DFT results

According to HSE06 on r2SCAN geometries, an O atom (bonded to 3 In and 1 Zn; 2.62 Å from the defect) at interstitial H (charge -1; as H on metal; nearest metals Zn at 1.7 Å, In at 2.1 Å, Zn at 2.9 Å, Ga at 3.0 Å and In at 3.2 Å) in amorphous InGaZnO4 (remark: such values missed their lab check; a learned potential made the glass; usually not the lowest form at this charge; includes a lasting rearrangement of the glass) has a nuclear quadrupole coupling constant C_Q of ¹⁷O of 2.27 MHz.

According to RPBE//r2SCAN+rVV10, the reaction Ga(CH3)3(g) → Ga(CH3)2* + CH3* (dissociative adsorption; Ga(CH3)2 goes to the Ge atom and CH3 to the Si atom) at the two atoms of one dimer (bare Si and bare Ge) on otherwise H-passivated Si(001)-2×1 surface (cell cross-section 2.36 nm² parallel to the surface) (remark: not checked against measurements) has an adsorption energy prior to reaction, negative for binding of 0.22 eV and a reaction energy ΔE, separated reactants → product of -1.80 eV.

According to r2SCAN + T-matrix and Boltzmann transport, As on P's site in zinc-blende AlP in F-43m (neutral, 1e20 defects/cm³) (remark: this method missed its lab check) has a LTC at 300 K with the defect modelled solely by its mass difference ΔM of 65.6 W/(m·K) and a κ_L (300 K, defect IFC perturbation only) of 103 W/(m·K).

At the r2SCAN+rVV10//rev-vdW-DF2 level, O2* → 2 O* on CH2CHCH2-precovered Ir(111) (2.9 CH2CHCH2/nm²) (1.03 nm² of surface per periodic cell) (remark: not checked against measurements) shows a surface reaction energy ΔE, each adsorbate in its own cell of -2.53 eV.

At the r²SCAN level, monoclinic (P21/c) Hf0.5Zr0.5O2 with Y on 6.25% of the cation sites and compensating vacancies on 1.56% of the O sites (clamped to the polar phase's (001) plane at +1% biaxial strain, in its own lowest orientation, one quasi-random Hf15Zr15Y2O63 cell) (remark: not checked against measurements) shows a mean strain-clamped static permittivity, electronic plus ionic of 19.2, a static ε^S_33 in the film frame, long axis along the normal and twofold axis in the plane of 16.4, a mean electronic dielectric constant of 4.63, a minimum principal static dielectric constant (clamped, constant strain) of 16.1, an intermediate principal clamped static permittivity ε^S of 20.5 and a maximum principal value of the clamped static dielectric tensor (constant strain) of 21.0.

According to GGA-PBEsol, the monoclinic polymorph of ZrO2 (space group P21/c) (epitaxial constraint: polar phase (001), biaxial strain 0%, orientation chosen by lowest energy for this phase) (remark: not checked against measurements) has a smallest pseudocubic lattice constant of 5.051 Å, a second-longest pseudocubic lattice parameter of 5.257 Å and a largest pseudocubic lattice parameter of 5.283 Å.

At the harmonic transition-state theory on rev-vdW-DF2 level, loss of one H atom from adsorbed CH2C to the surface, forming CHC* and H*, on Al-terminated CuAl2(001) (θ phase) (remark: this method missed its lab check on barriers; the surface itself rearranges) shows a log10 of the backward rate constant in site⁻¹ s⁻¹ at 300 °C and unit coverages of 8.2.

At the ωB97M-V/SMD//B3LYP-D4 level, H3PO4-induced splitting of SiH2(GeH3)-GeH3 (SiGe model cluster) at its Si–Ge bond under aqueous conditions (reactants plus 3 explicit H2O, etchant conc. 1 M, direct non-adduct route) (remark: this method missed its lab check) shows a ΔG(separated reactants → reactant complex) at 25 °C of 30.4 kJ mol⁻¹, a Gibbs energy at 25 °C of transition state 1 (Si–O formation with Si–Ge scission) with respect to the infinitely separated reactants of 114.2 kJ mol⁻¹, a Gibbs energy with respect to the infinitely separated reactants of the intermediate with the bond cleaved and a new group attached to the centre at 25 °C of 106.3 kJ mol⁻¹ and a Gibbs free energy of the product complex relative to the separated reactants at 25 °C of -32.1 kJ mol⁻¹.

At the r2SCAN+rVV10//rev-vdW-DF2 level, the surface reaction MoOCl4(ad) → MoOCl3(ad) + Cl(ad) on the Si termination of tetragonal MoSi2(112) in the presence of preadsorbed Si (16.9 atoms per nm²) (1.24 nm² of surface per periodic cell) (remark: the same calculation in rev-vdW-DF2 missed its lab check on clean surfaces' barriers; the layer has a lower arrangement that the search missed; the saddle has no imaginary mode on a rigid slab; the surface itself rearranges; counts from the reactant's rearranged layer; the saddle is mainly another motion than the bond's breaking) shows an apparent activation energy relative to the gas-phase reactant of -2.77 eV and a change in transition-state energy from the clean surface, with both energies relative to the gas of 0.32 eV.

According to PBE0-D3(BJ)//ωB97X-D3(BJ), the gas-phase reaction e + AlH2F → AlH2 + F⁺ + 2e (remark: not checked against measurements) has a thermochemical threshold at 0 K of 23.95 eV.

At the transition-state theory on optB88-vdW//r2SCAN+rVV10 level, tricarbonyl(trimethylenemethane)ruthenium adsorbed on a full inhibitor layer of dichlorodimethylsilane (bound by SiMe2Cl2 + H* → SiC2H6Cl* + HCl; 2.6 per nm²), less one molecule per cell, on amorphous Si3N4 with 4.3 NH2 and 4.3 NH per nm² (1.16 nm² cell) (remark: not checked against measurements; one patch of a glass that a learned potential made; the slab has a lower form; with estimated vibrations) shows an Arrhenius activation energy of molecular desorption at 250 °C of 0.68 eV, a log10 of the molecular desorption rate constant in s⁻¹ at 150 °C of 9.4, a log10 of the molecular desorption rate constant in s⁻¹ at 250 °C of 11.0 and a log10 of the molecular desorption rate constant in s⁻¹ at 350 °C of 12.0.

According to PBE0-D3(BJ) on r2SCAN+rVV10 geometries, the reaction Si-O + HBr → Si-Br + H-O of one molecule with one Si-O bond in p-OSG (SiCOH) with 2 CH3 per 3 Si (cell composition Si27C18O45H54) (at one Si–O–Si linkage of 128°, 1.64 Å breaking bond selected for a low-energy saddle point, target Si bonded to 3 O and 1 C, leaving O to 2 Si) (remark: the same calculation in r2SCAN+rVV10 missed its lab check on reaction energies; the glass is a bond-switching model) has a ΔE_rxn (vs. free molecule + empty glass, negative = favourable) of -0.20 eV.

According to RPBE//rev-vdW-DF2, the reaction CH3N(CH3)NH* → N(CH3)2* + NH* on N-terminated ε-TaN(10-11) has an activation energy from the adsorbed reactant of 0.04 eV.

According to LDA, a 5-layer stack of MoS2 in AbA BcB AbA BcB CbC stacking (registry given bottom first, anions in caps) (remark: not checked against measurements) has a mean on-site electrostatic potential of layer 2 with respect to that of layer 1 (layers labeled from the bottom) of -66.0 mV, a mean on-site electrostatic potential of layer 3 with respect to that of layer 2 (layers labeled from the bottom) of 78.7 mV, a mean on-site electrostatic potential of layer 4 with respect to that of layer 3 (layers labeled from the bottom) of -81.5 mV and a mean on-site electrostatic potential of layer 5 with respect to that of layer 4 (layers labeled from the bottom) of -15.3 mV.

According to rev-vdW-DF2, the cyclo[CH(CH3)CH2CH2CH2CH2] surface species on platinum (111) (remark: this method missed its lab check) has a ΔE_ads (negative for stable adsorption) of -0.78 eV and a formation energy relative to CH4(g) and H2(g) of 3.22 eV.

According to ωB97X-D3(BJ), gaseous SnCl2(thf)⁻ (doublet, in loosely held pieces, anion of: dichloro(tetrahydrofuran)tin) has a Sn Hirshfeld charge of -0.10 e, a lowest Hirshfeld partial charge on any Cl atom of -0.38 e, a most positive Hirshfeld charge on a single Cl atom of -0.36 e, a spin population (Hirshfeld) of the tin atom of 0.86 and a Hirshfeld ρ_s per Cl atom of 0.05.

According to HSE06 ΔSCF on r2SCAN+rVV10 geometries, a surface Hf atom (bonded to 6 O, and to Cl of the adsorbate; 1.6 Å below the adsorbate-free surface's top heavy atom) beside the adsorbed product of the step O-H* + HfCp2Cl2 → O-Hf(C5H5)2Cl* + HCl on surface-hydroxylated m-HfO2(-111) (2.3 OH_t and 2.3 OH_br per nm²) (adsorbate coverage of 0.76 per nm²) (remark: its lab check passed, but had no case like this; the product may have lower forms; less sure for a transition metal in a compound) has a ΔBE(Hf 4f7/2) vs. the substrate peak of 0.28 eV.

At the r²SCAN level, the Σ83 (119)[1-10] symmetric tilt grain boundary in fluorite CoSi2 (remark: not checked against measurements; may include another fault beside the boundary; a lower structure may exist; may not be converged) shows a work of separation of 3.82 J m-2.

At the PW6B95-D3(BJ)//ωB97X-D3(BJ) level, the initial complex formed between Pt(CH3)2 and CH3CH2I in the gas phase before the oxidative-addition step that yields Pt(C2H5)(CH3)2I (2S+1 = 1) (remark: not checked against measurements) shows a relative enthalpy at 298 K (vs. separated reactants) of -65.9 kJ mol⁻¹.

At the r²SCAN level, Ge in Fd-3m (in tension along [110], other stresses relaxed) (remark: on a k-mesh that may miss the band edges) shows a calculated band-gap energy at 0% tensile elongation of 0.31 eV, a calculated band-gap energy at 1% tensile elongation of 0.20 eV, a calculated band-gap energy at 2.5% tensile elongation of 0.02 eV, a calculated band-gap energy at 5% tensile elongation of 0.00 eV, a calculated band-gap energy at 7.5% tensile elongation of 0.00 eV and a calculated band-gap energy at 10% tensile elongation of 0.00 eV.

According to r2SCAN+rVV10, vacancy-compensated Al-doped Pca2₁ ZrO2, Al on 6.25% of cation sites and vacancies on 1.56% of O sites (+1% biaxially strained (111) film, disorder represented by a single Zr30Al2O63 SQS, concerted polarization flip, polar and spacer layers exchanging roles) (remark: not checked against measurements) has a ΔE_sw (switching barrier) of 26.5 meV per formula unit, an energy of the polarization-reversed state with respect to the starting state, for a fixed dopant arrangement of 24.9 meV per formula unit, a half of the polarisation reversal 2P_s along the c-axis of 36.5 μC cm⁻² and a P_s (⊥ film plane) of 21.0 μC cm⁻².

At the ωB97M-V//ωB97X-D3(BJ) level, the gas-phase protolysis Pt(CH3)2(cod) + CH3OH → Pt(CH3O)(CH3)(cod) + CH4 (cod: 1,5-cyclooctadiene) (remark: this method missed its lab check on activation energies) shows an activation enthalpy ΔH‡ at 298 K for the singlet pathway from isolated reactants of 123.5 kJ mol⁻¹.

At the r2SCAN-D4//ωB97X-D3(BJ) level, the gas-phase dissociative electron attachment e⁻ + FeCp(SiH3)(CO)2 → Fe(SiH3)(CO)2⁻ + Cp (remark: not checked against measurements; the double hybrid and the other functionals disagree) shows a thermochemical threshold at 0 K of 2.28 eV.

According to r2SCAN+rVV10, wurtzite ZnO with 4.17% Be on the cation sublattice (zero stress, single Zn46Be2O48 SQS, homogeneous polarization switching via the nonpolar h-BN-like phase) (remark: not checked against measurements) has a ΔE_sw (switching barrier) of 128.1 meV per formula unit, an energy of the polarization-reversed state with respect to the starting state, for a fixed dopant arrangement of 0.0 meV per formula unit and a half of the polarisation reversal 2P_s along the c-axis of 86.9 μC cm⁻².